Calculated properties

1. low-density a-InGaZnO4 (ρ = 5.53 g/cm³), O atom (bonded to 1 In, 1 Ga and 1 Zn; 3.83 Å from the defect) at interstitial H (charge -1; as a hydroxyl; nearest metals Ga at 2.6 Å, Ga at 2.7 Å, Zn at 2.8 Å, In at 2.9 Å and In at 3.0 Å): r²SCAN (remark: such values missed their lab check; a learned potential made the glass; metals trap two of the electrons, and in HSE06 such forms are almost never as stable as charge +1; includes a lasting rearrangement of the glass) quadrupole coupling C_Q of ¹⁷O 4.87 MHz, field-gradient asymmetry η 0.32